First-principles data

According to r2SCAN meta-GGA, GaRu [Pnma] (lattice parameters set to AuGa values) has a mean density of states in a window of roughly ±0.2 eV centred on E_F of 1.266 states/eV per atom.